DFT results

crystal, system, functional, bond length Si-O [Å], shortest bond length Si-Si [Å], longest bond length Si-Si [Å]
"Si(100)-(2×1), with one OH and one H on each dimer, and every OH on the same side of the row", surface Si atom (bonded to O and 3 Si; 1.5 Å below the surface's top heavy atom; one of 4 alike), r²SCAN+rVV10, 1.67, 2.35, 2.42